DFT results

| Formula | System | Method | Remark | Quadrupole coupling C_Q of ¹⁷O [MHz] | Field-gradient asymmetry η |
|---|---|---|---|---|---|
| a-InGaO (In:Ga = 2:1) | O atom (bonded to 4 In at 2.13 to 2.25 Å), quenched sample no. 5, free of defects | r²SCAN | such values missed their lab check; a learned potential made the glass | -1.80 | 0.43 |